Simulation summary

Crystal	Space group	System	Method	Energy relative to the rock-salt phase [meV/atom]
hexagonal strontia	P6$_{3}$/mmc, hexagonal	started as wurtzite	RPA@r2SCAN	96.80